{"formula": "tetragonal spinel NbZnLiO4", "xc": "PBE0", "electronic dielectric constant": 3.89}